DFT results

compound & space group & case & theory & remark & net moment [μB per atom] \\
\hline
Cs4RuO4 & I4/m & (100) surface, 12.8 Å film & DFT (PBEsol) & not the ground state & 0.22 \\